{"compound": "Co4PtMn3", "space_group": "R3m", "method": "LDA", "remark": "doubtful", "computed band gap [eV]": 0.00}
{"compound": "Ca4Bi2O", "space_group": "I4/mmm", "system": "+3% biaxial strain in the (100) plane", "method": "r²SCAN", "electron effective mass [m_0]": 0.25}
{"compound": "MnAl", "space_group": "Pm-3m", "method": "HSE06", "V/N [Å³/atom]": 15.0}
{"compound": "SrCaCo4N4", "space_group": "I422", "method": "vdW-DF3-opt2", "V/N [Å³/atom]": 14.3}
{"compound": "Ga5ScN6", "space_group": "Pmm2", "method": "PET-OMat-S (machine-learned potential)", "remark": "without LO-TO splitting", "highest-frequency Γ mode without LO–TO splitting [cm⁻¹]": 671}
{"compound": "Ni2MnSb", "space_group": "P4_2/mmc", "method": "PET-OMat-S (machine-learned potential)", "Hill-averaged shear modulus GH [GPa]": 30.09, "isotropic Young's modulus in the Voigt–Reuss–Hill (VRH) scheme [GPa]": 83.33, "highest Γ-point phonon frequency of the simulation cell [cm⁻¹]": 238.6, "energy relative to the ordered Fm-3m structure [meV per atom]": 133.0, "ν (Hill average)": 0.385, "polycrystalline P-wave velocity [km/s]": 4.351}
{"compound": "SrScS2", "space_group": "Imma", "system": "C2/m order", "method": "HSE06", "computed band gap [eV]": 0.00}
{"compound": "InGaAl5N7", "space_group": "R3m", "method": "LDA", "electron effective mass [m_0]": 0.34}
{"compound": "Ti2FePd9", "space_group": "P4/mmm", "system": "+3% shear strain between [001] and [100]", "method": "HSE12s", "magnetization M [μ_B/atom]": 0.39}
{"compound": "NbRu2Al3", "space_group": "P4/mmm", "method": "r²SCAN", "V/N [Å³/atom]": 14.4}
{"compound": "Zr4Pd5In", "space_group": "P4/mmm", "system": "+2% uniaxial strain along [110]", "method": "r²SCAN", "a-axis length [angstrom]": 3.400, "c-axis length [angstrom]": 16.06, "calculated density [g/cc]": 9.049, "average nearest-neighbor distance [angstrom]": 2.848, "minimum first-shell distance around Zr [angstrom]": 2.809, "largest Zr–ligand distance in the first coordination shell [angstrom]": 3.400}
{"compound": "IrCoNi2Al4", "space_group": "Fmmm", "method": "r²SCAN", "formation energy per atom [eV atom⁻¹]": -0.73}
{"compound": "HfPdAg", "space_group": "I4mm", "system": "+0.5% uniaxial strain along [110]", "method": "CHGNet 0.3.0 (machine-learned potential)", "elastic strain energy [meV per atom]": 0.133, "σ (uniaxial, tension positive) [GPa]": 0.459}
{"compound": "Zr2NbRh2", "space_group": "Immm", "system": "on the lattice of Zr2NbCo2", "method": "HSE06", "compression modulus [GPa]": 274}
{"compound": "Zr5Se3S", "space_group": "Cm", "method": "LDA", "remark": "doubtful: it includes the strain energy of another functional's geometry", "formation energy per atom [eV atom⁻¹]": -1.33}
{"compound": "In4Hf2PbO12", "space_group": "P1", "method": "PET-MAD-S 1.6 (machine-learned potential)", "min. optical phonon freq. at Γ (imag. as negative) [cm⁻¹]": 86.81}
{"compound": "AsS2", "space_group": "P-3m1", "method": "HSE06+D3(BJ)", "remark": "doubtful: it includes the strain energy of another functional's geometry", "formation energy per atom [eV atom⁻¹]": 0.01}
{"compound": "Ti4MoSe8", "space_group": "C2/m", "method": "PBEsol", "magnetization M [μ_B/atom]": 0.10}
{"compound": "Sn4Cd2S3Te3", "space_group": "P2/m", "method": "SevenNet-l3i5 (machine-learned potential)", "V/N [Å³/atom]": 28.0}
{"compound": "GaGeS3", "space_group": "P-31m", "method": "PET-OMAD-S+D3(BJ) (machine-learned potential)", "remark": "without LO-TO splitting", "highest-frequency Γ mode without LO–TO splitting [cm⁻¹]": 403}
{"compound": "Ta2MoS5Se", "space_group": "Cm", "method": "r²SCAN+D3(BJ)", "a-axis length [angstrom]": 5.717, "unit cell dimension b [angstrom]": 9.878, "c-axis length [angstrom]": 6.417, "calculated density [g/cc]": 6.687, "average nearest-neighbor distance [angstrom]": 2.442, "conventional unit-cell parameter β [degrees]": 107.2}
{"compound": "Nb5WC3N3", "space_group": "P3m1", "method": "HSE06", "DOS within ~0.4 eV of EF [states/eV per atom]": 0.284}
{"compound": "Ti4GaC2O", "space_group": "P-6m2", "method": "MACE-MPA-0 (machine-learned potential)", "Hill-averaged shear modulus GH [GPa]": 87.34, "isotropic Young's modulus in the Voigt–Reuss–Hill (VRH) scheme [GPa]": 219.9, "C11 [GPa]": 293.1, "C12 [GPa]": 85.70, "C13 [GPa]": 80.84, "C33 [GPa]": 286.3}
{"compound": "V5Ru3", "space_group": "P4/mmm", "system": "+2.25% biaxial strain in the (001) plane, other dimensions held", "method": "PBEsol", "DOS within ~0.2 eV of EF [states/eV per atom]": 1.146, "elastic strain energy [meV per atom]": 22.80, "mean in-plane stress σ∥ (positive = tensile) [GPa]": 12.09}